Simulation summary

| Formula | Space group | Case | Theory | Remark | Energy of formation [eV] |
|---|---|---|---|---|---|
| Zn2CdTe3 | #36 | neutral H at an interstitial site (H(i)), 36-atom cell, chemical potentials of the pure elements | DFT (LDA) | doubtful: it includes the strain energy of another functional's geometry | 1.5 |
| In9Sn2Bi | #123 | neutral In self-interstitial (In(i)), 24-atom cell, chemical potentials of the pure elements | PET-OMat-S (machine-learned potential) | - | 0.8 |
| La4PdAg3 | #25 | neutral Ag vacancy (V(Ag)) (site 1 of 3), 32-atom cell, chemical potentials of the pure elements | DFT-PBEsol | - | 0.9 |
| ZnIrF6 | R-3 | neutral Zn-on-Ir antisite, 32-atom cell, from the pure elements | SOGGA | doubtful: it includes the strain energy of another functional's geometry | -1.7 |
| SnZrNb2S8 | #156 | neutral S antisite on the Sn site (S(Sn)), 48-atom cell, chemical potentials of the pure elements | r2SCAN+D3(BJ) | - | 3.0 |
| Cs4SSe | #166 | neutral Cs vacancy (V(Cs)) (10-fold site), 24-atom cell, chemical potentials of the pure elements | hybrid DFT (HSE06) | doubtful: it includes the strain energy of another functional's geometry | 2.7 |
| Ga5Al3Sb8 | #8 | neutral Sb antisite on the Ga site (Sb(Ga)) (site 3 of 5), 48-atom cell, chemical potentials of the pure elements | r2SCAN+D4 | doubtful: it includes the strain energy of another functional's geometry | 2.0 |
| InGaSSe | #12 | neutral Ga vacancy (V(Ga)), 24-atom cell, chemical potentials of the pure elements | r2SCAN+D3(BJ)-ATM | - | 3.2 |
| Pt5InBi | #123 | neutral Pt antisite on the Bi site (Pt(Bi)), 28-atom cell, chemical potentials of the pure elements | r2SCAN+SOC | doubtful: it includes the strain energy of another functional's geometry | 0.8 |
| Cd2Zn4S5Se | #8 | neutral Zn antisite on the Cd site (Zn(Cd)) (next to 4 S), 36-atom cell, chemical potentials of the pure elements | DFT (LDA) | doubtful: it includes the strain energy of another functional's geometry | -0.4 |
| ReOF2 | - | neutral Re vacancy (V(Re)) in a sheet, 32-atom cell, chemical potentials of the pure elements | DFT (r2SCAN) | doubtful | 3.0 |
| HfTaNbC3 | #156 | neutral O at an interstitial site (O(i)), 48-atom cell, chemical potentials of the pure elements | DFT (r2SCAN) | doubtful | 0.6 |
| KYIn2I6 | #146 | neutral In vacancy (V(In)) (site 2 of 2), 30-atom cell, chemical potentials of the pure elements | SevenNet-0 (machine-learned potential) | - | 0.1 |
| Au7AgIn6Sn2 | Pmm2 | neutral Au vacancy (site 2 of 5), 32-atom cell, from the pure elements | PET-OMat-S (machine-learned potential) | - | 0.8 |
| V2Pt3 | #139 | neutral Pt antisite on the vanadium site (Pt(V)), Pt-rich case, periodic cell with 25 atoms | PET-OMat-S (machine-learned potential) | - | -0.5 |
| NiIn2Te4 | I-4 | neutral Te-on-In antisite (site 1 of 2), 35-atom cell, from the pure elements | DFT (r2SCAN) | - | 1.6 |
| Li4Ca3Si2N6 | #12 | neutral Si antisite on the Li site (Si(Li)), 30-atom cell, chemical potentials of the pure elements | GAM | doubtful: it includes the strain energy of another functional's geometry | 3.9 |
| ZrPdTe4 | #164 | neutral Te self-interstitial (Te(i)), 24-atom cell, chemical potentials of the pure elements | r2SCAN+rVV10 | - | 2.5 |
| TaNbGe4 | #12 | neutral Ge vacancy (V(Ge)) (next to 5 Ge, 3 Nb and 2 Ta), 48-atom cell, chemical potentials of the pure elements | DFT (r2SCAN) | - | 2.5 |
| In4Ga2As3Sb3 | #156 | neutral Sb self-interstitial (Sb(i)), 36-atom cell, chemical potentials of the pure elements | DFT (r2SCAN) | - | 1.9 |
| TiRuCoGe | #216 | neutral Ge antisite on the Co site (Ge(Co)), 32-atom cell, chemical potentials of the pure elements | DFT-PBEsol | - | 2.1 |
| PtPd6Au2 | C2/m | neutral Pd vacancy (next to 1 Au, 8 Pd and 3 Pt), 36-atom cell, from the pure elements | mBEEF | doubtful: it includes the strain energy of another functional's geometry | 1.1 |
| Ba2MgAg3Sn4 | #115 | neutral Mg antisite on the Ag site (Mg(Ag)) (5-fold site), 30-atom cell, chemical potentials of the pure elements | DFT (r2SCAN) | - | -0.1 |
| Ni2ZnAl2 | #127 | neutral Ni antisite on the Zn site (Ni(Zn)), 30-atom cell, chemical potentials of the pure elements | hybrid DFT (HSE06) | doubtful: it includes the strain energy of another functional's geometry | 0.0 |
| Y2Ir3Rh | #166 | neutral Ir vacancy (V(Ir)), 24-atom cell, chemical potentials of the pure elements | DFT (LDA) | doubtful: it includes the strain energy of another functional's geometry | 2.9 |
| RaHfO3 | #221 | neutral Ra vacancy (V(Ra)), 35-atom cell, chemical potentials of the pure elements | rMS-RPBEl | doubtful: it includes the strain energy of another functional's geometry | 8.1 |
| ScCo4Au | F-43m | neutral Co-on-Sc antisite, 24-atom cell, from the pure elements | DFT-PBEsol | - | 2.8 |
| TaNb3V2C3 | P3m1 | neutral V vacancy (site 1 of 2), 36-atom cell, from the pure elements | DFT (r2SCAN) | - | 4.4 |
| Cd3ZnS2Se2 | Amm2 | neutral Cd vacancy (next to 4 S and 2 Se), 32-atom cell, from the pure elements | DFT (r2SCAN) | doubtful: it includes the strain energy of another functional's geometry | 3.0 |
| SrPt2Zn3 | P6/mmm | neutral O interstitial, 36-atom cell, from the pure elements | DFT (r2SCAN) | doubtful | -3.1 |
| Y3Si4 | Cmcm | neutral Si vacancy (next to 2 Si), 28-atom cell, Si-rich | DFT-PBEsol | - | 2.4 |
| Pd2AgZn | Fm-3m | neutral Ag-on-Pd antisite, 32-atom cell, from the pure elements | PET-OMAD-S (machine-learned potential) | - | 0.5 |